First-principles data

crystal & symmetry & system & method & remark & result \\
\hline
B-niobium pentoxide & C2/c & Li atom occupying a Nb lattice site & HSE & this charge state isn't settled & d$_{min}$(Li–O), q = +1 1.85 Å; off-center displacement of Li (charge state +1) 0.71 Å; d$_{min}$(Li–O), q = -1 1.91 Å; off-center displacement of Li (charge state -1) 0.45 Å; d$_{min}$(Li–O), q = -4 1.92 Å; off-center displacement of Li (charge state -4) 0.05 Å \\
cubic dysprosium oxide & Ia$\bar{3}$ & Li atom occupying a Dy lattice site, 8a site, CN = 6 (O), d$_{avg}$ = 2.28 Å & DD-RSH-CAM & this charge state isn't settled & d$_{min}$(Li–O), q = -1 2.02 Å; off-center displacement of Li (charge state -1) 0.36 Å; d$_{min}$(Li–O), q = -2 2.33 Å; off-center displacement of Li (charge state -2) 0.06 Å \\
HfO2 & P42/nmc & Li on Hf's site & r²SCAN & - & d$_{min}$(Li–O), q = +2 2.01 Å; off-center displacement of Li (charge state +2) 0.45 Å; d$_{min}$(Li–O), q = +1 1.99 Å; off-center displacement of Li (charge state +1) 0.48 Å; d$_{min}$(Li–O), q = -1 1.98 Å; off-center displacement of Li (charge state -1) 0.36 Å \\